{"formula": "O-covered Mo(110) (0.50 ML, threefold sites, 2×1)", "case": "surface Mo atom (bonded to 2 O and 10 Mo, and to Cl of the adsorbate; 1.1 Å below the adsorbate-free surface's top heavy atom; one of 2 alike) beside intact adsorbed TaCl5, coverage 0.89 per nm²", "xc": "r2SCAN ΔSCF on r2SCAN+rVV10 geometries", "remark": "its lab check passed, but had no case like this; at best metastable, as a reacted form is lower", "Mo 3d5/2 core-electron binding energy (CEBE) from EF on a scale anchored to one measured line [eV]": 228.31, "Mo 3d5/2 relative binding energy (substrate line set to zero) [eV]": 0.41, "initial-state contribution to the substrate-referenced molybdenum 3d5/2 binding-energy shift [eV]": 0.53, "relaxation contribution to the Mo 3d5/2 chemical shift with respect to the substrate peak [eV]": -0.12}